Q: What does AM05 give for ordered Hf0.5Ti0.5PtS4 (space group C2/m) (remark: doubtful: it includes the strain energy of another functional's geometry)?
A: The ΔHf is -0.8 eV/atom.

Measurements on Li2SiO3 (Cmc21) find a formation enthalpy of -1648.1 kJ/mol (298 K).
Q: What does DFT (PBE) give for Li2SiO3 (lithium metasilicate) (space group Cmc2_1)?
A: The ΔHf is -2.5 eV/atom.

Task: estimate the DFT (PBEsol) result for Co2PdGe (space group Fm-3m).
Answer: ΔHf -0.1 eV/atom

Q: What does TPSS give for ordered Hf0.5Ti0.5S2 (space group Pc) (remark: doubtful: it includes the strain energy of another functional's geometry)?
A: The ΔHf is -1.3 eV/atom.

Task: estimate the PBE+D3(BJ) result for BeGeN2 (space group P-6m2) (remark: doubtful).
Answer: ΔHf 0.3 eV/atom

Task: estimate the vdW-DF-cx result for In3GaSe3S (space group P3m1).
Answer: ΔHf -0.6 eV/atom

Q: What does DFT (PBE) give for WS3 (tungsten trisulphide) (space group P2_1/c)?
A: The ΔHf is -0.3 eV/atom.

Task: estimate the DFT-LDA result for Pb2BiNbO6 (space group Pmm2) (remark: doubtful: it includes the strain energy of another functional's geometry).
Answer: ΔHf -1.9 eV/atom

Q: What does DFT (PBE) give for VOS (space group Cmmm)?
A: The ΔHf is -1.6 eV/atom.

Task: estimate the SevenNet-l3i5 (machine-learned potential) result for ZnIn2SiO6 (space group R-3).
Answer: ΔHf -1.7 eV/atom

Task: estimate the PET-OMat-S (machine-learned potential) result for MoAg (space group Cmmm) (remark: doubtful: it relaxed to a cell whose proportions differ from the given one's by over 8%).
Answer: ΔHf 0.5 eV/atom

Q: What does PET-OMat-S (machine-learned potential) give for MgAu2C2 (space group P-3m1)?
A: The ΔHf is 1.2 eV/atom.